Simulation summary

Ca$_{3}$Pd$_{3}$Sn$_{8}$ (C2/m) by DFT-r2SCAN → per-atom electron population of the occupied Pd(4d) states 9.4, occupied Pd 4d band center relative to the Fermi level -3.35 eV, per-atom electron population of the occupied Sn(5s) states 1.6, occupied Sn 5s band center relative to the Fermi level -7.27 eV, per-atom electron population of the occupied Sn(5p) states 2.8, occupied Sn 5p band center relative to the Fermi level -3.15 eV
YScS (P3m1) by DFT-r2SCAN → interband ε$_{2}$ averaged over 800–2500 nm 26
KNbV$_{2}$O$_{8}$ (Pnma) by DFT-HSE06 → calculated E$_{g}$^dir 4.00 eV, calculated band gap in the presence of spin-orbit coupling 3.95 eV
Mg2Ir2Ge3 (C2/m), 193Ir Mössbauer spectrum by DFT-r2SCAN → isomer shift at Ir nuclei with respect to a metallic Ir absorber 0.13 mm/s
CsP$_{2}$AtO$_{8}$ (C2/m) by DFT-r2SCAN → m*$_{DOS}$ (electrons) 5.3 m0, effective conduction band density of states (300 K) 3.1e+20 per cm³, energy offset of the second conduction band from the first 0.27 eV, m$_{h}$* 3.7 m0, m$_{dh}$* 5.4 m0, N$_{v}$ at 300 K 3.1e+20 per cm³
Na$_{2}$SrBr$_{2}$Cl$_{2}$ (C2/m) by r²SCAN+rVV10 → conduction-band effective mass 0.39 m0
Rb2Li2HfS4 (C2/m) by DFT-r2SCAN → per-atom electron population of the occupied Rb(4p) states 6.0, occupied Rb 4p band centre relative to the VBM -10.52 eV, per-atom electron population of the occupied Hf(5d) states 2.5, per-atom electron population of the occupied S(3p) states 5.1, occupied S 3p band centre relative to the VBM -1.70 eV
Ru$_{4}$Al$_{13}$ (C2/m) by DFT-r2SCAN → interband ε$_{2}$ at 3 eV 14, interband ε$_{2}$ at 5 eV 17
Cu$_{2}$CoGaO$_{4}$ (P-3m1) by r²SCAN+U → copper electric field gradient (V$_{zz}$) -7.88 ×10²¹ V/m², η$_{Q}$(Cu) 0.00, abs(C$_{Q}$) for Cu 41.9 MHz, highest nuclear quadrupole resonance frequency of copper 21.0 MHz, cobalt electric field gradient (V$_{zz}$) -0.54 ×10²¹ V/m², η$_{Q}$(Co) 0.00
chkalovite (Na$_{2}$BeSi$_{2}$O$_{6}$) by DFT-r2SCAN → avg. Bader charge (Na) 0.89 e, avg. Bader charge (Be) 1.77 e, avg. Bader charge (Si) 3.33 e, avg. Bader charge (O) -1.70 e
Y2AgAu4Ga3 (P-4m2) by DFT-r2SCAN → reflectivity (450 nm) 41 %, reflectivity (550 nm) 55 %, reflectivity (633 nm) 69 %, reflectivity (650 nm) 69 %
Rb2SiTe2S (P-1) by r²SCAN+rVV10 shifted to the HSE06 gap → refractive index in the long-wavelength limit 2.08, electronic part of the relative permittivity (ε$_{el}$) 4.32, index of refraction n for 589 nm light 2.19, zero-frequency electronic birefringence Δn(0) 0.254, optical birefringence at 589 nm 0.340, direct absorption edge (α = 1 μm⁻¹) 3.13 eV